Computed values

| compound | space group | case | theory | remark | result |
|---|---|---|---|---|---|
| SrRuAgP | P4/nmm, #129 | neutral ruthenium vacancy, supercell of 32 atoms | r²SCAN | - | DOS near E_F (about ±0.4 eV) 0.432 states/eV per atom |
| SrCO3 | Ama2 | (110) surface, 10.7 Å film | r²SCAN+D4 | - | ionization potential 5.9 eV |
| NbMnFeAl(110) surface | F-43m, #216 | 6.2 Å thick | HISS | - | DOS near E_F (about ±0.2 eV) 0.280 states/eV per atom; near-E_F spin polarization 45.70 %; highest spin magnetic moment among all atomic sites 4.061 μ_B |
| MgCd2HgSe4 | I-42m | - | optB86b-vdW | - | calculated maximum gap around the Fermi energy 0.594 eV; calculated HOMO-LUMO energy gap ΔE_HL 0.594 eV |
| Mg2CdTe3 | Cc, #9 | - | HSE | - | E_form -0.9 eV atom⁻¹ |
| La4SbP2Se | P2/m, #10 | neutral selenium-on-phosphorus antisite defect (site 1 of 2), supercell of 32 atoms | LDA | - | DOS near E_F (about ±0.4 eV) 0.315 states/eV per atom |
| YZnGa2 | P4/mmm, #123 | calcium-on-yttrium substitution, 1 in every 8 substituted | r²SCAN+SOC | - | DOS near E_F (about ±0.4 eV) 0.336 states/eV per atom |
| VPd2Ag(110) surface | P4/mmm, #123 | 3.9 Å thick | MACE-MPA-0 (machine-learned potential) | - | E_surf 1.5 J/m2 |
| Li5AlS4 | P21/m, #11 | germanium-on-aluminum substitution, 1 in every 4 substituted | WC | - | M_tot per cell 1 μ_B; highest spin magnetic moment among all atomic sites 0.195 μ_B |
| ordered HfPtSe1.5Te2.5 | Cm, #8 | antimony-on-tellurium substitution (site 4 of 5), 10% Sb doping | r²SCAN+rVV10 | - | DOS near E_F (about ±0.4 eV) 0.199 states/eV per atom |
| CsHg2GaTe4 | I222, #23 | - | GGA-PBEsol | - | calculated band gap E_g 1.1 eV |
| KCdCO3F | P-6c2, #188 | neutral cadmium vacancy, 42-atom cell, chemical potentials of the pure elements | HSE | doubtful: it includes the strain energy of another functional's geometry | energy of formation 6.5 eV |
| SrZn3(100) surface | C2/m, #12 | 6.1 Å thick | HSE | doubtful: it includes the strain energy of another functional's geometry | E_surf 0.6 J/m2 |
| Ge3Si | P21/m | neutral Si-on-Ge antisite (site 1 of 3), under +2% of biaxial strain in the (001) plane ({10-10} on the underlying hexagonal axes), 32-atom cell, Ge-rich | r²SCAN | doubtful: it includes the strain energy of another functional's geometry | energy of formation -0.1 eV |
| Zr5P2S4 | R-3m, #166 | neutral zirconium vacancy (site 2 of 3), 33-atom cell, chemical potentials of the pure elements | r²SCAN+D3(BJ)-ATM | - | energy of formation 2.3 eV |
| ordered NbAs0.125P0.875 | Cmm2, #35 | neutral arsenic-on-phosphorus antisite defect (site 4 of 4), 32-atom cell, chemical potentials of the pure elements | r²SCAN | - | energy of formation 0.6 eV |